Simulation summary

Q: What does SevenNet-0 (machine-learned potential) give for KReCl4F2 (I4/mmm, No. 139)?
A: The compression modulus is 9 GPa.

Task: estimate the GGA-PBEsol result for the (001) BaH4O2Br2 surface (C2/c, No. 15) (film thickness 11.4 Å).
Answer: EA 2.1 eV

Q: What does r²SCAN give for the (010) V9Ir surface (C2/m, No. 12) (film thickness 8.4 Å)?
A: The workfunction is 4.8 eV.

Task: estimate the MACE-MPA-0 (machine-learned potential) result for CdSnPAs (I212121, No. 24).
Answer: E_f -0.1 eV per atom

Q: What does PBEsol+D3 give for B4As3P (P63mc) (remark: doubtful: it includes the strain energy of another functional's geometry)?
A: The E_f is -0.1 eV per atom.

Q: What does vdW-DF3-opt2 give for Cd on the Mg site in MgYZn (P31m, No. 157) (1 out of 9) (remark: doubtful: it includes the strain energy of another functional's geometry)?
A: The substitution energy is -0.4 eV.

Task: estimate the r²SCAN result for a neutral missing Rh atom in RhPt (P4/nmm, No. 129) (32-atom supercell).
Answer: average displacement of first-nearest-neighbor atoms away from the defect site -0.046 Å and largest displacement magnitude among host-lattice atoms 0.066 Å

Task: estimate the optB88-vdW result for Bi on the Ir site in NbIr (P4/mmm, No. 123) (1 out of 16) (remark: doubtful: it includes the strain energy of another functional's geometry).
Answer: substitution energy 2.3 eV

Q: What does HISS+SOC give for a sheet of SrCaI4 (P2/m) (1 layer)?
A: The calculated E_gap is 5.2 eV.

Task: estimate the r²SCAN result for the (010) surface of Hg2Zn3Se4Te (Imm2) (8.4 Å film).
Answer: valence band maximum below the vacuum level 5.0 eV

Task: estimate the r²SCAN result for Y6Bi2Sb3Te (C2/m).
Answer: near-Fermi-level density of states (DOS, window half-width ≈ 0.4 eV) 0.210 states/eV per atom

Q: What does PBEsol+D3(BJ) give for a neutral missing S atom (next to 4 Zn) in CdZn2S2Se (P63mc, No. 186) (48-atom supercell, referenced to the pure elements) (remark: doubtful: it includes the strain energy of another functional's geometry)?
A: The defect formation energy is 4.1 eV.

Task: estimate the HISS result for the (100) gallium(II) sulfide surface (Pnnm, No. 58) (film thickness 10.4 Å).
Answer: EA 3.7 eV

Task: estimate the r²SCAN result for a neutral In-on-Ba antisite in Ba2AuIn4Ge3 (P-4m2) (30-atom cell).
Answer: average displacement of first-nearest-neighbor atoms away from the defect site -0.033 Å and largest displacement magnitude among host-lattice atoms 0.137 Å

Task: estimate the HSE03+SOC result for Bi on the As site (site 4 of 6) in In3Ga2AlAs6 (Pm, No. 6) (1 out of 24).
Answer: calculated occupied-unoccupied gap 0.146 eV

Q: What does r²SCAN give for the (10-10) surface of Ti5Co7 (P-3m1) (4.1 Å film) (remark: doubtful)?
A: The γ_surf is 2.5 J m⁻².

Q: What does BEEF-vdW give for Cu substituting for Ru (site 1 of 4) in Ru7CoAl8 (Cmmm) (1 in 14)?
A: The near-Fermi-level density of states (DOS, window half-width ≈ 0.4 eV) is 0.678 states/eV per atom.

Task: estimate the r²SCAN+rVV10 result for a neutral missing Pb atom (next to 4 S and 2 Se) in Pb4S3Se (P-1, No. 2) (32-atom supercell).
Answer: calculated widest band gap in the vicinity of the Fermi level 0.802 eV and calculated occupied-unoccupied gap 0.000 eV

Task: estimate the r²SCAN result for Sb on the Se site in a sheet of WMoS3Se (1 out of 6).
Answer: substitution energy 2.3 eV

Q: What does PBEsol+SOC give for the (100) Co4Pt4Ni surface (I4/mmm, No. 139) (film thickness 7.9 Å)?
A: The workfunction is 4.9 eV.

Task: estimate the HSE result for Au on the Ga site (site 1 of 3) in Ga7Te10 (R32, No. 155) (1 out of 14) (remark: doubtful).
Answer: net μ_spin per cell 1.999 μ_B

Task: estimate the r²SCAN result for Ag on the Mg site in Ca2MgZn4Ge3 (P-4m2, No. 115) (1 out of 4).
Answer: substitution energy 0.2 eV

Q: What does r²SCAN give for HfTa2Nb5N8 (P1)?
A: The near-Fermi-level density of states (DOS, window half-width ≈ 0.4 eV) is 0.246 states/eV per atom.

Task: estimate the mBEEF result for Ag on the Sn site in chalcopyrite cadmium tin arsenide (1 out of 8) (remark: doubtful: it includes the strain energy of another functional's geometry).
Answer: substitution energy 2.1 eV